| compound | space group | method | result |
|---|---|---|---|
| CaZnUO5 | Pmmn | r2SCAN | computed min. direct gap 1.39 eV |
| Al$_2$GaBN$_4$ | P2$_1$ | r2SCAN | computed min. direct gap 2.63 eV |
| Fe6TeO12 | R-3 | HSE06 | computed min. direct gap 3.37 eV |
| Zr$_3$O$_5$Se | Pmmn | HSE06 | computed min. direct gap 2.85 eV; bandgap calculated with spin–orbit coupling (SOC) 2.46 eV |